With DFT-r2SCAN, we obtain for Cu3Au-type PtCu3 a density of states within about 0.4 eV of the Fermi level of 0.436 states/eV per atom.

With DFT-PBEsol, we obtain for arsenic substituting for aluminum (As_Al) (site 2 of 3) in WAl5 (P6_322) (1 in 40) a density of states within about 0.4 eV of the Fermi level of 0.228 states/eV per atom.

With DFT-HSE06, we obtain for NbFePd14 (P4/mmm) a density of states within about 0.4 eV of the Fermi level of 0.552 states/eV per atom, a spin polarisation near the Fermi level of -28.34 % and a largest spin moment on one atom of 3.847 μB.

With HSE06+D3(BJ), we obtain for a neutral missing sulfur atom (v_S) (site 5 of 8) in TaWMo2S8 (Pm) (24-atom cell) a density of states within about 0.4 eV of the Fermi level of 0.195 states/eV per atom.

Calculations on AuSnAs (P3m1) with DFT-HSE06 yield a density of states within about 0.4 eV of the Fermi level of 0.405 states/eV per atom.

With DFT-HSE06, we obtain for Hf2Zn3In (Fmmm) a density of states within about 0.4 eV of the Fermi level of 0.367 states/eV per atom.

With HISS, we obtain for a neutral silicon-on-indium antisite (Si_In) in Nb4InSiC2 (P-6m2) (32-atom cell) a density of states within about 0.4 eV of the Fermi level of 0.333 states/eV per atom.

Calculations on CoMoP2 (P6_3/mmc) with vdW-DF-C09 yield a density of states within about 0.4 eV of the Fermi level of 0.410 states/eV per atom.

Calculations on Co substituting for Pt in L12 CrPt3 (Pm-3m) (1 in 24) with HSEsol (remark: doubtful: the cells may be in different spin or electronic states, so their differences needn't come from the stated change) yield a density of states within about 0.4 eV of the Fermi level of 0.548 states/eV per atom, a spin polarisation near the Fermi level of 24.67 % and a net spin moment of the cell of 29.21 μB.

Calculations on Mn substituting for Ti in L12 TiIr3 (Pm-3m) (1 in 8) with vdW-DF-cx yield a density of states within about 0.4 eV of the Fermi level of 0.726 states/eV per atom, a spin polarisation near the Fermi level of 8.73 %, a net spin moment of the cell of 1.004 μB and a largest spin moment on one atom of 1.788 μB.

With r2SCAN+SOC, we obtain for Ca2PdZn4Si3 (P-4m2) a density of states within about 0.4 eV of the Fermi level of 0.300 states/eV per atom.

With DFT (LDA), we obtain for Ag substituting for Rh (next to 4 Ir and 8 Rh) in IrRh6Zn (P4/mmm) (1 in 24) a density of states within about 0.4 eV of the Fermi level of 1.075 states/eV per atom.